DFT results

[HSE] orthorhombic AlGa3PAs3 in #25: calculated smallest direct gap = 1.899 eV
[DD-RSH-CAM] rhombohedral potassium silver fluoride (KAgF6) in #166, P = 4.5 GPa: calculated smallest direct gap = 5.917 eV
[HSE] rhombohedral Cd5SSe3Te in #160: calculated smallest direct gap = 0.799 eV
[GGA-PBEsol] tetragonal Ti3GeO8 in #115, at the lattice parameters of Sn3GeO8: calculated smallest direct gap = 2.045 eV
[r²SCAN] Ag2Al2SSe3 in C2, +1.2% uniaxial strain along [100]: calculated smallest direct gap = 1.945 eV
[DD-RSH-CAM] trigonal barium magnesium phosphide (BaMg2P2) in #164: calculated smallest direct gap = 2.545 eV
[GW (G₀W₀@PBE)] LiBiS2 in R-3m, -0.75% biaxial strain in the (0001) plane: calculated smallest direct gap = 2.023 eV
[r²SCAN] triclinic Al2Au2S2TeSe in #1: calculated smallest direct gap = 2.224 eV